## HgCdPCl₂ (space group C2/m, monoclinic)
DFT-HSE06 results
computed lowest direct bandgap: 3.45 eV
computed band gap with SOC: 2.95 eV
computed lowest direct energy gap with spin–orbit effects: 3.44 eV

## W₂CoRh (space group I4/mmm, tetragonal)
DFT-r2SCAN results
unscreened free-carrier plasma energy ħω_p: 5.75 eV
minimum principal-axis bare plasma energy ħω_p,min: 4.50 eV
lowest plasmon energy: 10.16 eV
plasmonic quality factor −ε1/ε2 at 633 nm: 0.07
fraction of incident sunlight absorbed by an opaque specimen: 34 %
luminous transmittance of a 10 nm thick film: 12 %